Computed values

formula & system & method & effective number of nearest neighbors of H & average first-shell bond length of H [Å] \\
\hline
La/H co-doped o-HfO₂ (nonpolar Pbcn, La on 6.25% of cation sites, H on 3.12% of anion sites) & no applied stress, one SQS realization with cell contents Hf₃₀La₂O₆₂H₂ & r²SCAN+rVV10 & 2.7 & 2.089 \\